DFT results

[r²SCAN] Ti3Fe2Pd in P4/mmm, (110) surface, 8.1 Å film: surface energy = 2.32 J/m²
[PBEsol] tetragonal Zn5SSe2Te2 in I-4m2, (100)-oriented surface, 8.2 Å thin film: surface energy = 0.36 J/m²
[r²SCAN+SOC] monoclinic GaIn2P2Sb in Cm, (010)-oriented surface, 6.3 Å thin film (remark: doubtful: it includes the strain energy of another functional's geometry): surface energy = 0.62 J/m²
[LDA] orthorhombic lead tin telluride Pb4SnTe5 in Immm, (100)-oriented surface, 4.5 Å thin film (remark: doubtful: it includes the strain energy of another functional's geometry): surface energy = 0.35 J/m²
[r²SCAN] tetragonal Sc-Mo-Ga compound Sc2MoGa5 in I4mm, (100)-oriented surface, 15.3 Å thin film: surface energy = 1.33 J/m²
[vdW-DF3-opt1] tetragonal Ti-Ru-Al compound Ti4Ru5Al in P4/mmm, (101)-oriented surface, 11.9 Å thin film (remark: doubtful: it includes the strain energy of another functional's geometry): surface energy = 3.22 J/m²
[HSE06] cubic Mg-Nb-Ru-Al compound MgNbRuAl in F-43m, (110)-oriented surface, 17.7 Å thin film (remark: doubtful: it includes the strain energy of another functional's geometry): surface energy = 2.10 J/m²
[PET-OMat-S (machine-learned potential)] tetragonal Ta-Fe-Zn compound Ta4FeZn in P4/mcc, (101)-oriented surface, 3.9 Å thin film: surface energy = 2.31 J/m²
[r²SCAN] monoclinic Co-Pt compound Co2Pt in C2/m, (100)-oriented surface, 11.6 Å thin film: surface energy = 2.22 J/m²
[PBEsol] cubic Cr-Ru-Ir-Ga compound CrRuIrGa in F-43m, (110)-oriented surface, 10.5 Å thin film (remark: not the ground state): surface energy = 2.47 J/m²
[r²SCAN+SOC] Pt2CuIn in I4/mmm, (100) surface, 8.1 Å film: surface energy = 1.66 J/m²
[optB88-vdW] rhombohedral GeSi8C in R3m, (11-20)-oriented surface, 3.7 Å thin film (remark: doubtful: it includes the strain energy of another functional's geometry): surface energy = 0.94 J/m²